Simulation summary

Task: estimate the PBEsol result for alpha-Ga2O3 (R-3c).
Answer: frequency of the highest optical mode at Γ in the computed cell 669.4 1/cm

Q: What does PET-OMat-S (machine-learned potential) give for Bi2SeS2 (Pnma)?
A: The frequency of the highest optical mode at Γ in the computed cell is 274.8 1/cm.